Simulation summary

Within optB88-vdW, AgYF2I2 (R3m) is found to have a volume of 27 Å³/atom.
Within DFT (LDA), Al$_3$As$_2$Sb (P3m1) (+1% biaxial strain in the (0001) plane, other dimensions held) is found to have an electron effective mass of 0.19 m_e.
Pt$_2$SiGe (Pmc2$_1$) (-0.75% uniaxial strain along [100]) was studied in TPSS, where its density of states within about 0.2 eV of the Fermi level equals 0.243 states/eV per atom.
silver bismuth sulfide (R$\bar{3}$m) (+1.2% uniaxial strain along [11-20]) was studied in CHGNet 0.3.0+D3(BJ) (machine-learned potential), where its lowest optical phonon at the zone centre (negative if imaginary) equals -43.16 cm⁻¹.